* BiAlTeO₆ (#163), (0001) facet: DFT-r2SCAN E_surf 0.83 J/m^2
* Ca43Sc6Al17 (P1): DFT-r2SCAN largest local moment 0.45 μ_B, magnetisation μ_0M 0.00 T, absolute spin polarisation at the Fermi level 0.00 %, energy gain of the FM state over the most stable alternative spin configuration -10 meV per magnetic atom
* In₂AlI₅ (#12): DFT-r2SCAN theoretical density 4.12 g/cc, decomposition energy (negative if stable) 32 meV/atom, atomization energy per atom 2.49 eV per atom
* Mg₁₂TcAs₅N₁₈ (#8): r²SCANh calculated band gap in the presence of spin-orbit coupling 1.76 eV, theoretical density 3.91 g/cc, decomposition energy (negative if stable) 21 meV/atom